| formula | system | functional | remark | result |
|---|---|---|---|---|
| amorphous Al2O3 with 7.2 OH per nm² | reaction O-H* + MoO2Cl2 → O-MoO2Cl* + HCl at a full inhibitor layer of pyrrole (bound by pyrrole + OH* → C4H4N* + H2O; 2.7 per nm²), less one molecule per cell,, 1.11 nm² cell, gas at 10 Pa | transition-state theory on HSE06-D3(BJ)//r2SCAN+rVV10 | not checked against measurements; one patch of a glass that a learned potential made; the slab has a lower form; with estimated vibrations | Arrhenius activation energy of desorption of the gaseous product (400 °C) 0.38 eV; log10 of the rate constant of desorption of the gaseous product in s⁻¹ (400 °C) 12.2 |
| clean Cu(111) | reaction [C4H9O3P]H* + RuCp2 → [C4H9O3P]Ru(C5H5)* + CpH (RuCp2 = bis(cyclopentadienyl)ruthenium) at a full inhibitor layer of butylphosphonic acid (bound by BuPO3H2 → PC4H10O3* + ½ H2; 5.4 per nm²), less one molecule per cell,, 1.48 nm² cell, gas at 10 Pa | transition-state theory on rev-vdW-DF2//r2SCAN+rVV10 | not checked against measurements; the reference layer relaxed to a lower form; with estimated vibrations | Arrhenius activation energy of desorption of the gaseous product (250 °C) 1.40 eV; log10 of the rate constant of desorption of the gaseous product in s⁻¹ (250 °C) 3.0 |
| β-Si3N4(0001) with 6.0 OH and 6.0 NH per nm² | reaction O-H* + HfI4 → O-HfI3* + HI, 1.50 nm² cell, gas at 10 Pa | transition-state theory on r2SCAN+rVV10 | not checked against measurements; the slab has a lower form | Arrhenius activation energy of desorption of the gaseous product (250 °C) 0.34 eV; log10 of the prefactor of desorption of the gaseous product in s⁻¹ (250 °C) 14.6; log10 of the rate constant of desorption of the gaseous product in s⁻¹ (250 °C) 11.4 |
| amorphous SiO₂ surface bearing 4.1 OH groups per nm² | reaction O-H* + SiMe3Cl → O-SiMe3* + HCl (SiMe3Cl = chlorotrimethylsilane), 1.45 nm² cell, gas at 10 Pa | transition-state theory on r2SCAN+rVV10 | not checked against measurements; one patch of a glass that a learned potential made; the slab has a lower form | Arrhenius activation energy of desorption of the gaseous product (250 °C) 0.30 eV; log10 of the prefactor of desorption of the gaseous product in s⁻¹ (250 °C) 15.3; log10 of the rate constant of desorption of the gaseous product in s⁻¹ (250 °C) 12.4 |